Computed values

| compound | symmetry | case | theory | remark | result |
|---|---|---|---|---|---|
| β-Si3N4 | P63/m | Rh on Si's site, net spin 3 μB at charge -2 and 2 μB at charge -3, in a metastable form at charge -3 | DFT (r2SCAN) | one charge is never the lowest (negative U); this method missed its lab check | transition level above valence band (-2/-3) 4.20 eV; transition level below conduction band (-2/-3) 0.79 eV |
| monoclinic HfO2 | P21/c | interstitial Au, net spin 0 μB at charge +1 and 1 μB at charge 0 | DD-r²SCAN | one charge is never the lowest (negative U) | transition level above valence band (+1/0) 4.54 eV; transition level below conduction band (+1/0) 2.04 eV |
| rhombohedral BaTiO3 | R3m | As on O's site | DD-RSH-CAM | an unsure finite-size correction; this method missed its lab check | transition level above valence band (+5/+3) 2.45 eV; transition level below conduction band (+5/+3) 2.85 eV |
| interstitial Pd inside the layer in free-standing monolayer 2H-WSe2 | - | - | hybrid DFT (HSE06) | the same atoms are lower as another defect; such values missed their lab check | transition level above valence band (0/-1) 1.54 eV; transition level below conduction band (0/-1) 0.53 eV; transition level relative to the vacuum level (0/-1) -3.93 eV; transition level above valence band (-1/-2) 1.76 eV; transition level below conduction band (-1/-2) 0.32 eV; transition level relative to the vacuum level (-1/-2) -3.71 eV |
| corundum-type Ga2O3 | - | W in an interstitial position | r²SCAN with HSE06 band edges | a lower state may be missing; spin-orbit coupling matters here, and is left out; less sure for a partly filled d or f shell; an unsure finite-size correction; a charge may not be stable; the host's gap may be too narrow | transition level above valence band (+4/+3) 3.14 eV; transition level below conduction band (+4/+3) 1.50 eV; transition level above valence band (+3/+2) 3.19 eV; transition level below conduction band (+3/+2) 1.45 eV |
| ZnTe | F-43m | C on Zn's site | DD-RSH-CAM | spin-orbit coupling matters here, and is left out | transition level above valence band (+2/+1) 0.41 eV; transition level below conduction band (+2/+1) 2.39 eV; transition level above valence band (+1/0) 0.77 eV; transition level below conduction band (+1/0) 2.03 eV; transition level above valence band (0/-2) 2.00 eV; transition level below conduction band (0/-2) 0.80 eV |
| α-Al2O3 | - | Rh in an interstitial position, net spin moment: 1 μB for charge 0, 0 μB for charge -1 | hybrid DFT (HSE06) | - | transition level above valence band (0/-1) 5.85 eV; transition level below conduction band (0/-1) 2.26 eV |
| substitutional defect Sn_Te in an unsupported 2H-MoTe2 sheet one monolayer thick | - | - | r²SCAN+rVV10 + spin-orbit coupling | such values missed their lab check | transition level above valence band (-1/-2) 1.36 eV; transition level below conduction band (-1/-2) -0.32 eV; transition level relative to the vacuum level (-1/-2) -3.59 eV |
| h-BN | P63/mmc | F dopant on a N site | G₀W₀@r²SCAN + r²SCAN+rVV10 relaxation energies | the host's gap may be too narrow; not converged with the cell's size; not checked against measurements | transition level above valence band (0/-1) 5.47 eV |
| anatase (O2Ti) | - | Cr dopant on a Ti site | DD-RSH-CAM | less sure for a partly filled d or f shell; a charge may not be stable; this method missed its lab check | transition level above valence band (+1/0) 1.46 eV; transition level below conduction band (+1/0) 3.20 eV; transition level above valence band (0/-1) 1.63 eV; transition level below conduction band (0/-1) 3.03 eV |
| adatom of Pd on free-standing pentagonal monolayer PdSe2 | - | - | r²SCAN+rVV10 | such values missed their lab check | transition level above valence band (+1/0) -0.18 eV; transition level below conduction band (+1/0) 1.79 eV; transition level relative to the vacuum level (+1/0) -5.80 eV; transition level above valence band (0/-1) 1.30 eV; transition level below conduction band (0/-1) 0.31 eV; transition level relative to the vacuum level (0/-1) -4.31 eV |
| hexagonal La2O3 | P-3m1 | Re dopant on a La site | DD-RSH-CAM | spin-orbit coupling matters here, and is left out; less sure for a partly filled d or f shell; r2SCAN misplaces the host's 4f levels; the host's gap may be too wide | transition level above valence band (0/-1) 3.98 eV; transition level below conduction band (0/-1) 2.30 eV; transition level above valence band (-1/-4) 5.41 eV; transition level below conduction band (-1/-4) 0.87 eV |
| cubic O3Y2 | Ia-3 | Ga dopant on an Y site, 8a site, CN = 6 (O), d_avg = 2.28 Å | r²SCAN with HSE06 band edges + a polaron self-interaction correction | the host's gap may be too narrow; the carriers probably lie mostly on the host's atoms | transition level above valence band (+1/0) 0.91 eV; transition level below conduction band (+1/0) 4.75 eV |
| Ge | - | Ge self-interstitial, net spin moment: 0 μB for charge +2, 1 μB for charge +1 | HISS | one charge is never the lowest (negative U); this method missed its lab check | transition level above valence band (+2/+1) 0.82 eV; transition level below conduction band (+2/+1) 0.24 eV |
| wurtzite CdSe | - | Sb dopant on a Cd site | r²SCAN+rVV10 with HSE06 band edges + a hydrogenic model with r²SCAN's band mass | spin-orbit coupling matters here, and is left out | transition level above valence band (+1/0) 1.57 eV; transition level below conduction band (+1/0) 0.02 eV |
| nitrogen substituting for oxygen in amorphous indium gallium zinc oxide (In:Ga:Zn = 1:1:2) | - | local environment of the original O: Zn–O 1.94 and 2.00 Å, In–O 2.12 Å, Ga–O 2.14 Å | DFT (r2SCAN) | a learned potential made the glass; not checked against measurements, and a related check on crystals missed; one site in one model | transition level above valence band (+1/-1) 0.35 eV |